In2Ni4Sr(100) (space group I4/mcm, #140), 7.8 Å slab by vdW-DF-cx => density of states within about 0.2 eV of the Fermi level 0.925 states/eV per atom
Al5NiCoRu3(110) (space group P4mm, #99), 6.3 Å slab by LDA (remark: doubtful: it includes the strain energy of another functional's geometry) => surface energy 2.64 J/m2
RuNb4Ta4 (space group I4/mmm, #139) by r2SCAN => volume 17.5 Å³/atom
CuBC4N4 (space group P-43m, #215), Br substituting for Cu, on 1 of 4 sublattice sites by MACE-MPA-0 (machine-learned potential) => substitution energy 2.73 eV